First-principles data

Crystal, Symmetry, System, Theory, Remark, ΔEf [eV]
CsCl2, I4/mmm, "neutral Ar interstitial, 30-atom cell, Cl-rich", HSE06, -, 0.1
TaMo4Si3, C2/c, "neutral vacancy on the Ta sublattice, 32-atom cell, from the pure elements", r2SCAN+SOC, doubtful: it includes the strain energy of another functional's geometry, 1.5
Ag3Cu4, P1, "neutral Ag antisite on the Cu site (next to 6 Ag and 5 Cu), 35-atom cell, Cu-rich", WC, doubtful: it includes the strain energy of another functional's geometry, -0.2
Cu6NbO8, Fm-3m, "neutral vacancy on the Cu sublattice, 30-atom cell, from the pure elements", TM, doubtful: it includes the strain energy of another functional's geometry, -0.4
InGa7PSb7, Cm, "neutral Sb interstitial, 32-atom cell, from the pure elements", MS0, doubtful: it includes the strain energy of another functional's geometry, 2.8
ScZr2Zn3, P4/mmm, "neutral vacancy on the Zn sublattice (next to 4 Sc and 4 Zr), 24-atom cell, from the pure elements", mBEEF, doubtful: it includes the strain energy of another functional's geometry, 1.9
ordered In0.625Ga0.375P0.75As0.25, Pm, "neutral vacancy on the P sublattice (site 5 of 6), 32-atom cell, from the pure elements", PBEsol, doubtful, 2.2
Hf2Zr2TaS10, P-3m1, "neutral O interstitial, 45-atom cell, from the pure elements", rVV10, -, -1.0
CsNa2Bi, R-3m, "neutral vacancy on the Na sublattice, 32-atom cell, from the pure elements", r2SCAN+D4, -, 1.2
La3ScPd12, P4/mmm, "neutral vacancy on the Pd sublattice (site 3 of 5), 32-atom cell, from the pure elements", r2SCAN+SOC, doubtful: it includes the strain energy of another functional's geometry, 1.3
Pt5AlSn, P4/mmm, "neutral native Pt interstitial, 28-atom cell, from the pure elements", vdW-DF-cx, doubtful: it includes the strain energy of another functional's geometry, 0.3
Hf3C2Sb, P63/mmc, "neutral Sb antisite on the Hf site (3-fold site), 48-atom cell, from the pure elements", r2SCAN+D3(BJ)+SOC, doubtful: it includes the strain energy of another functional's geometry, 5.0
Ti3Al, P63/mmc, "neutral Al antisite on the Ti site, 24-atom cell, Al-rich", r2SCAN, -, -0.6
Mg3HgZn2Te6, P3m1, "neutral Mg-on-Te antisite (site 4 of 6), 36-atom cell, from the pure elements", N12, doubtful, 4.8
YRh2Pt, C2/m, "neutral vacancy on the Pt sublattice (site 2 of 2), 36-atom cell, from the pure elements", r2SCAN+SOC, -, 1.9
IrPt6Pd, P4/mmm, "neutral Pd vacancy, 32-atom cell, from the pure elements", PET-OMAD-S (machine-learned potential), -, 1.2
Cd2Zn4S3Te3, P3m1, "neutral vacancy on the S sublattice (next to 1 Cd and 3 Zn), 48-atom cell, from the pure elements", r2SCAN+D3(BJ)-ATM+SOC, doubtful: it includes the strain energy of another functional's geometry, 3.4
WMo2S5Te, P3m1, "neutral W antisite on the S site (site 1 of 5), 63-atom cell, from the pure elements", HSE06, doubtful: it includes the strain energy of another functional's geometry, 6.4
ordered Sn0.2Si0.8, Cm, "neutral native Si interstitial, 30-atom cell, Sn-rich", PET-MAD-S 1.6 (machine-learned potential), -, 3.2
HfTi4NbN6, P3m1, "neutral Hf-on-Ti antisite (site 1 of 4), 48-atom cell, from the pure elements", MACE-MPA-0 (machine-learned potential), -, 0.0
HfPtGa6, R-3m, "neutral vacancy on the Pt sublattice, 32-atom cell, from the pure elements", LDA, doubtful: it includes the strain energy of another functional's geometry, 2.5
ordered Mg0.25Cd0.5Zn0.25O, P1, "neutral vacancy on the Zn sublattice, 32-atom cell, from the pure elements", PBEsol, doubtful: it relaxed to a cell whose proportions differ from the given one's by over 8%, 6.0
MgCd2Zn3Te6, Pm, "neutral vacancy on the Te sublattice (site 4 of 6), 24-atom cell, from the pure elements", r2SCAN+SOC, doubtful: it includes the strain energy of another functional's geometry, 2.9
MnPd12Sb3, P4/mmm, "neutral vacancy on the Pd sublattice (site 2 of 5), 32-atom cell, from the pure elements", PBEsol, -, 1.1